When HCHO(ads) → CH2(ads) + O(ads) on Ru(0001) at a C2H5 precoverage of 5.9 nm⁻² (1.02 nm² cell) is calculated with harmonic transition-state theory on optB88-vdW//rev-vdW-DF2 (remark: the same calculation in rev-vdW-DF2 missed its lab check on clean surfaces' barriers; any barrier to entering the layer is left out), the log10 of the probability of reaction per impinging gas molecule at 300 °C, provided the layer does not block it is -4.7.